Simulation summary

| Formula | Symmetry | Case | measured | Theory | Result |
|---|---|---|---|---|---|
| NiTcO3 | R-3, rhombohedral | - | - | r2SCAN+rVV10 | formation enthalpy -1.5 eV per atom |
| Ruddlesden–Popper SrGd2Fe2O7 | P4_2/mnm, tetragonal | - | - | r2SCAN+U | mean atomic volume 13 Å3/atom |
| NH4PCl4 | C2/m | - | - | r2SCAN+D4 | net magnetic moment μ 0.0 μB/atom |
| GaN | P3m1 | - | GaN (hexagonal, P63mc): electronic permittivity 5.35 (298 K) | r2SCAN, on the structure from r2SCANh | r2SCAN electronic dielectric constant ε_∞ 5.42 |
| SiC2F5 | P1, triclinic | - | - | r2SCAN+rVV10 | formation enthalpy -2.4 eV per atom |
| GdMg5Cu2 | Immm | - | - | DFT (PBE) | density 3.97 g/cm3; energy relative to the most stable decomposition products 33 meV atom⁻¹; cohesive energy (E_coh) 2.37 eV per atom; electronic DOS g(E_F) 0.61 per eV per atom |
| LaPS | Pnma, orthorhombic | - | - | r2SCAN+rVV10 | mean atomic volume 23 Å3/atom |
| Pt6BeB | Fm-3m, cubic | no spin | - | DFT (r2SCAN) | formation enthalpy 0.4 eV per atom |